Crystal & Symmetry & System & Theory & Remark & Result & measured \\
\hline
Pr$_{2}$Pa$_{2}$O$_{7}$ & Fd$\bar{3}$m & - & r²SCAN & 4f moments left out & magnetic moment 0.00 μ_B/atom & - \\
AgAl$_{3}$As$_{2}$Te$_{2}$ & C2 & - & r²SCAN+rVV10 & - & bulk modulus B 62 GPa & - \\
Ag3Cu3P2S8 & P1 & Pd on Ag's site & the study of a defect (r²SCAN, against HSE06's band edges) & - & formation energy of the defect with the Fermi level at mid-gap, under growth conditions that favour it 1.03 eV & - \\
Zr$_{2}$Zn$_{3}$Al & R$\bar{3}$m & - & PBEsol & - & shear modulus μ 72 GPa; modulus of elasticity in tension 180 GPa & - \\
LaMo$_{6}$S$_{8}$ & R$\bar{3}$ & - & r²SCAN & - & bulk modulus B 89 GPa & - \\
RbTmBr4 & C2/c & (33-1) surface & r²SCAN+rVV10 & - & surface energy 0.18 J/m² & - \\
Sr$_{2}$Nb$_{5}$O$_{9}$ & P4/mmm & - & r²SCAN+rVV10 & - & magnetic moment 0.00 μ_B/atom & - \\
CdZnGa$_{4}$S$_{8}$ & P$\bar{4}$ & (100) slab & r²SCAN+rVV10 & - & surface energy 0.92 J/m² & - \\
Zn$_{2}$GeO$_{4}$ & R$\bar{3}$ & - & HSE06 & - & computed smallest valence-to-conduction band separation at the same k-point 4.05 eV; mass density 4.72 g/cm^3; decomposition energy ΔE$_{d}$ (compound minus competing phases) -47 meV per atom & band gap = 4.68 eV, density = 4.823 g/cm³ (R-3) \\
Li$_{2}$SnI$_{6}$ & P$\bar{3}$1m & - & HSE06 & - & computed bandgap 1.40 eV & - \\
Ca7PbZr8(BO3)16 & R-3 & - & PBE0, of the electrons alone, at long wavelengths & - & index of refraction 1.788; linear birefringence 0.119 & - \\
MnNi$_{4}$Zn$_{3}$ & I4/mmm & (101) slab & r²SCAN & on the MnNi2Zn side of (101), S next to Mn, H to Mn and Ni & E$_{a}$(H$_{2}$S* dissociation, r2SCAN) 0.00 eV; energy of the H$_{2}$S dissociation transition state with the r2SCAN functional -0.449 eV & - \\
YCu$_{5}$Al$_{7}$ & Imm2 & (001) slab & r²SCAN & - & surface energy 1.39 J/m² & - \\
La$_{3}$HgO & Imma & (011) slab & r²SCAN+rVV10 & - & vacuum work function 3.18 eV & - \\
Ca4In2O & I41/amd & - & r²SCAN+rVV10 & - & atomic volume 23.5 Å3/atom & - \\
fcc Ir & - & (111) slab & r²SCAN+rVV10 & - & vacuum work function 5.61 eV & work function = 5.76 eV (fcc, single crystal, (111) face, field emission retarding potential) \\
Cu$_{4}$O(PO$_{4}$)$_{2}$ & P$\bar{1}$ & - & r²SCAN & - & mass density 4.51 g/cm^3; decomposition energy ΔE$_{d}$ (compound minus competing phases) 11 meV per atom; cohesive energy 4.73 eV per atom & - \\
In2Si2O7 & C2/m & - & r²SCAN+rVV10 & - & mass density 5.04 g/cm^3; decomposition energy ΔE$_{d}$ (compound minus competing phases) -27 meV per atom; cohesive energy 5.70 eV per atom & density = 5112 kg/m³ \\
beta-InSe & P6$_{3}$/mmc & cadmium at the indium position & the study of a defect (r²SCAN+rVV10, against HSE06's band edges) & - & formation energy of the defect with the Fermi level at mid-gap, under growth conditions that favour it 0.65 eV & - \\
MgZnSn$_{2}$As$_{4}$ & I$\bar{4}$ & (211) slab & r²SCAN+rVV10 & - & surface energy 0.81 J/m² & - \\
Mn3Co2 & R-3m & (10-14) surface & r²SCAN & - & vacuum work function 3.96 eV & - \\
CuTiF$_{6}$ & P$\bar{1}$ & (100) slab & r²SCAN+U+rVV10 & - & surface energy 0.50 J/m² & - \\
Ti$_{3}$NbIn$_{2}$N$_{2}$ & P3m1 & (0001) slab & r²SCAN & - & molecular NH$_{3}$ adsorption energy (DFT, r2SCAN) -0.93 eV & - \\
TaSi & Immm & temperature: 1600 & PET-MAD corrected by r²SCAN, by classical dynamics at 300 K & - & coefficient of linear thermal expansion (CLTE) at room temperature from MD simulations using a DFT-corrected machine-learning potential 5.6 10⁻⁶/K & - \\